Formula	Space group	Case	Functional	Remark	Result
Mo8Ru	I4/mmm	(110) surface, 13.2 Å film	HISS	doubtful	density of states N(E) averaged over approximately EF ± 0.2 eV 0.653 states/eV per atom
MoRuV	P4/nmm	-	SOGGA	-	density of states N(E) averaged over approximately EF ± 0.2 eV 0.731 states/eV per atom
Mo4Zr	I4/m	(100) slab, 14.3 Å thick layer	LDA	-	density of states N(E) averaged over approximately EF ± 0.2 eV 0.823 states/eV per atom
CmPd3	-	(111) film, about 7 Å thick, with Zr for the outermost Cm	HSE06	-	density of states N(E) averaged over approximately EF ± 0.2 eV 0.366 states/eV per atom; spin polarization P close to the Fermi level 3.16 %; largest local spin magnetic moment μ_spin 6.750 Bohr magnetons
BaGe2PdSi	I4mm	-	r2SCAN	-	density of states N(E) averaged over approximately EF ± 0.2 eV 0.378 states/eV per atom
AuGe2Zr2	P4/mbm	(100) slab, 3.4 Å thick layer	r²SCAN+SOC	-	density of states N(E) averaged over approximately EF ± 0.2 eV 0.797 states/eV per atom
CuIn4Y5	P4/mmm	(110) slab, 7.4 Å thick layer	WC	-	density of states N(E) averaged over approximately EF ± 0.2 eV 0.871 states/eV per atom
Ir2La3PtSn3	P-62m	(10-10) slab, 13.0 Å thick layer	PBEsol	-	density of states N(E) averaged over approximately EF ± 0.2 eV 0.592 states/eV per atom
Ga3PtSn2Y3	P-62m	-	optB88-vdW	-	density of states N(E) averaged over approximately EF ± 0.2 eV 0.456 states/eV per atom
L12 Pt3Ti	Pm-3m	(311) slab, 3.5 Å thick layer	HSE06	-	density of states N(E) averaged over approximately EF ± 0.2 eV 0.561 states/eV per atom
GePtZr	Pnma	(001) slab, 11.5 Å thick layer	r2SCAN	-	density of states N(E) averaged over approximately EF ± 0.2 eV 0.462 states/eV per atom
Bi2InSbTe6	Imm2	(010) slab, 6.3 Å thick layer	r2SCAN	-	density of states N(E) averaged over approximately EF ± 0.2 eV 0.300 states/eV per atom